Simulation summary

Task: estimate the GGA-PBE result for Sn substituting for Al (site 2 of 4) in kyanite (Al2SiO5) (on 1 of 8 sublattice sites).
Answer: cell length a 5.758 Å, b lattice parameter 7.322 Å, cell length c 8.071 Å, ⟨d_NN⟩ (dopant site, 6-fold coordination) 2.189 Å and atomic volume change ΔΩ/Ω_0 5.517 %